{"compound": "O vacancy near the SiO2/strained-Si0.75Ge0.25(001) interface, strain set by Si", "system": "5.7 Å into the amorphous SiO2 from interface 1, total charge 0, reaction: Si-Si + HCl → Si-Cl + H-Si", "method": "HISS", "remark": "one path at one site in one model; an end point may not be fully relaxed; may include a change elsewhere in the stack; more than one step, with one saddle converged; not checked against measurements", "TS energy referenced to the separated reactants, neutral site and gas-phase HCl [eV]": 1.68}